Calculated properties

Compound, Symmetry, Case, Theory, Result
indium gold aluminum antimonide (In₂AuAlSb₄), P-4m2, keeping the In₂GaAlSb₄ lattice, DFT-PBE, density of states N(E) averaged over approximately E_F ± 0.2 eV 0.461 states/eV per atom
iron nickel germanide (FeNiGe₂), Pmc2₁, -, WC, density of states N(E) averaged over approximately E_F ± 0.2 eV 0.764 states/eV per atom; spin polarization P close to the Fermi level -52.65 %; maximum site-projected spin moment 1.116 Bohr magnetons
Zr₃CN₂, P-3m1, +1.5% isotropic strain within the (11-20) plane, rev-vdW-DF2, density of states N(E) averaged over approximately E_F ± 0.2 eV 0.317 states/eV per atom
cobalt platinum palladium silicide (Co₂PtPd₂Si₅), P4mm, -, WC, density of states N(E) averaged over approximately E_F ± 0.2 eV 0.500 states/eV per atom
CaTiAsI, Pmm2, -, revPBE, density of states N(E) averaged over approximately E_F ± 0.2 eV 0.435 states/eV per atom; mean carrier speed at the Fermi energy 1.670 10⁵ m/s; spin polarization P close to the Fermi level 99.43 %; maximum site-projected spin moment 1.695 Bohr magnetons
hafnium zirconium titanium nitride (HfZrTiN₃), Imm2, uniaxial strain ε = +1.6% along [100], DFT-PBEsol, density of states N(E) averaged over approximately E_F ± 0.2 eV 0.383 states/eV per atom; strain energy 3.333 meV/atom; uniaxial stress (tension positive) 6.143 GPa
Hf₂CS MAX phase, P6₃/mmc, -, optB86b-vdW, density of states N(E) averaged over approximately E_F ± 0.2 eV 0.173 states/eV per atom
molybdenum rhenium sulfide (MoReS₄), -, "2D sheet, both in-plane lattice constants changed by +2%", WC, density of states N(E) averaged over approximately E_F ± 0.2 eV 0.580 states/eV per atom
intermetallic Pd₃Sn, P-6m2, -1.2% isotropic strain within the (0001) plane, revTPSS, density of states N(E) averaged over approximately E_F ± 0.2 eV 0.701 states/eV per atom; mean carrier speed at the Fermi energy 3.977 10⁵ m/s
iridium nickel silicide (IrNiSi₄), P4/mmm, -, DFT (LDA), density of states N(E) averaged over approximately E_F ± 0.2 eV 0.178 states/eV per atom
zirconium titanium nitride (ZrTi₂N₃), P-3m1, -, RPBE, density of states N(E) averaged over approximately E_F ± 0.2 eV 0.363 states/eV per atom
intermetallic Mn₂Cu₃, C2/m, -, TPSS, density of states N(E) averaged over approximately E_F ± 0.2 eV 0.678 states/eV per atom; spin polarization P close to the Fermi level -37.16 %; maximum site-projected spin moment 3.147 Bohr magnetons